PdAgSn6 (space group P-1), on the lattice of PdNiSn6 by GGA-PBEsol => density of states within about 0.2 eV of the Fermi level 0.443 states/eV per atom